GaPuO4(OH)2 (space group P-1) by r²SCAN shifted to the HSE06 gap => refractive index at 589 nm (at 53° from b) 1.92, refractive index at 589 nm (at 18° from a) 2.39, refractive index at 589 nm (at 3° from c) 2.44
rhombohedral LaCrF6 (space group R-3m, rhombohedral) by r²SCAN+U shifted to the HSE06 gap => refractive index at 589 nm (across c) 1.62, refractive index at 589 nm (along c) 1.66
tetragonal BaPbCl4 (space group P4/mmm, tetragonal) by r²SCAN+rVV10 shifted to the HSE06 gap => refractive index at 589 nm (across c) 1.94, refractive index at 589 nm (along c) 1.93
Ca2SiO4 (space group P21/m) by r²SCAN shifted to the HSE06 gap => refractive index at 589 nm (at 56° from c) 1.70, refractive index at 589 nm (along b) 1.72, refractive index at 589 nm (at 30° from a) 1.73 [experiment: Ca2SiO4 (phase not stated): refractive index 1.724 (at 589 nm, in the basal plane, uniaxial positive form)]
monoclinic Ga2Al2GeO8 (space group C2/m, monoclinic) by r²SCAN shifted to the HSE06 gap => refractive index at 589 nm (nearly perpendicular to the bc plane) 1.76, refractive index at 589 nm (at 7° from c) 1.77, refractive index at 589 nm (along b) 1.81
trigonal AgPbScF6 (space group P-31c, trigonal) by r²SCAN shifted to the HSE06 gap => refractive index at 589 nm (across c) 1.63, refractive index at 589 nm (along c) 1.61
monoclinic CsAuPSeS2 (space group C2/m, monoclinic) by r²SCAN+rVV10 shifted to the HSE06 gap => refractive index at 589 nm (along b) 2.37, refractive index at 589 nm (at 21° from a) 2.42, refractive index at 589 nm (at 43° from c) 2.50
monoclinic Bi2(SeO4)(TeO3)2 (space group C2/c, monoclinic) by r²SCAN shifted to the HSE06 gap+SOC => refractive index at 589 nm (at 8° from a) 2.08, refractive index at 589 nm (along b) 2.11, refractive index at 589 nm (nearly perpendicular to the ab plane) 2.21